Simulation summary

Calculations on MnGa2S4 (space group I-4) with DFT (r2SCAN) yield a net magnetic moment of 0.00 μB per atom.

Calculations on Zn<sub>5</sub>Al<sub>2</sub>S<sub>8</sub> (space group I-4m2) with DFT (r2SCAN) yield a net magnetic moment of 0.00 μB per atom.

With r2SCAN+rVV10, we obtain for ordered CdGeAs<sub>0.5</sub>P<sub>1.5</sub> (space group C2) a net magnetic moment of 0.00 μB per atom.

Calculations on YAlC (space group Cmcm) with optB86b-vdW yield a net magnetic moment of 0.00 μB per atom.

With r2SCAN+rVV10, we obtain for AgPd<sub>2</sub>Se<sub>3</sub> (space group P-3m1) a net magnetic moment of 0.00 μB per atom.

Calculations on Fe<sub>3</sub>SnSi<sub>2</sub> (space group P6/mmm) with DFT (r2SCAN) yield a net magnetic moment of 0.00 μB per atom.

Calculations on Ca<sub>2</sub>NiGa<sub>3</sub> (space group Cm) with DFT (r2SCAN) yield a net magnetic moment of 0.00 μB per atom.

With DFT (r2SCAN), we obtain for beta-La2WO6 (space group P212121) a net magnetic moment of 0.00 μB per atom.

With r2SCAN+U, we obtain for inverse spinel MgGa<sub>2</sub>O<sub>4</sub> (space group Imma) a net magnetic moment of 0.00 μB per atom.

Calculations on FeCo3Ge (space group R3m) with DFT (r2SCAN) yield a net magnetic moment of 1.53 μB per atom.

Calculations on Rb₂AgNbSe₄ (space group Fddd, no. 70) with r2SCAN+rVV10 yield a net magnetic moment of 0.00 μB per atom.

With DFT (r2SCAN), we obtain for Y2Ir2O7 (space group Fd-3m) a net magnetic moment of 0.18 μB per atom.

Calculations on NiRh2O4 (space group I41/amd) with DFT (r2SCAN) yield a net magnetic moment of 0.00 μB per atom.

Calculations on RbAlSiO4 (space group Pna21) with PBE0 yield a net magnetic moment of 0.00 μB per atom.

Calculations on W<sub>2</sub>B (space group I4/mcm) with DFT (r2SCAN) yield a net magnetic moment of 0.00 μB per atom.

With DFT (r2SCAN), we obtain for ScMnSi (space group P-62m) a net magnetic moment of 0.00 μB per atom.

Calculations on KBBr<sub>3</sub> (space group P2<sub>1</sub>/c) with DFT (r2SCAN) yield a net magnetic moment of 0.00 μB per atom.

With r2SCAN+U, we obtain for Fe<sub>8</sub>O<sub>9</sub> (space group P1) a net magnetic moment of 0.00 μB per atom.

With DFT (r2SCAN), we obtain for monoclinic Y<sub>2</sub>O<sub>3</sub> a net magnetic moment of 0.00 μB per atom.

Calculations on Ti3MoAl2 (space group P-3m1) with DFT (r2SCAN) yield a net magnetic moment of 0.00 μB per atom.

Calculations on Ti<sub>2</sub>NbAl (space group Cmcm) with DFT (r2SCAN) yield a net magnetic moment of 0.00 μB per atom.

Calculations on MgHf (space group P4/nmm) with optB86b-vdW yield a net magnetic moment of 0.00 μB per atom.

Calculations on Hf<sub>2</sub>TiO<sub>6</sub> (space group P4<sub>2</sub>/mnm) with DFT (r2SCAN) yield a net magnetic moment of 0.00 μB per atom.

With DFT (r2SCAN), we obtain for Y<sub>3</sub>FeAl<sub>3</sub>Si<sub>2</sub> (space group P-62m) a net magnetic moment of 0.00 μB per atom.